DFT results

Crystal	Case	Method	Remark	Mean reaction energy per molecule [eV]	Reaction energy of putting back the most weakly held molecule [eV]
amorphous SiO2 with 4.1 OH per nm²	full inhibitor layer of benzotriazole (bound by benzotriazole + OH* → C6H4N3* + H2O), 1.45 nm² cell, 2.1 molecules per nm²	r2SCAN+rVV10	this method missed its lab check on layers' densities and losses; one patch of a glass that a learned potential made; the full layer is unfavourable at 200 °C and 100 Pa; the slab has a lower form	0.29	0.36